Computed values

| Formula | Symmetry | Functional | Remark | Result |
|---|---|---|---|---|
| CaCd₂P₂ | P-3m1 | DFT (r2SCAN) | - | energy release (−ΔE) on reactive uptake of O₂ 7.87 eV per molecule; gravimetric O₂ uptake in the first step 13.1 % |
| orthorhombic ZnSiN₂ | Pna2₁ | DFT (r2SCAN) | - | energy release (−ΔE) on reactive uptake of O₂ 5.72 eV per molecule; gravimetric O₂ uptake in the first step 39.5 % |
| RuAsP | P2/m | DFT (r2SCAN) | the crystal is unstable | energy release (−ΔE) on reactive uptake of O₂ 5.48 eV per molecule |
| MgCdSeS | P3m1 | r2SCAN+rVV10 | the crystal is unstable | energy release (−ΔE) on reactive uptake of O₂ 6.06 eV per molecule |
| Au3HfTe4 | P-43m | r2SCAN+rVV10 | the crystal is unstable | energy release (−ΔE) on reactive uptake of O₂ 9.98 eV per molecule |
| InSiTe₃ | P-31m | r2SCAN+rVV10 | - | energy release (−ΔE) on reactive uptake of O₂ 8.76 eV per molecule; gravimetric O₂ uptake in the first step 6.1 % |
| K₄CdP₂ | R-3m | DFT (r2SCAN) | - | energy release (−ΔE) on reactive uptake of O₂ 8.63 eV per molecule; gravimetric O₂ uptake in the first step 19.3 % |
| InGaSeS₂ | R3m | r2SCAN+rVV10 | the crystal is unstable | energy release (−ΔE) on reactive uptake of O₂ 5.43 eV per molecule |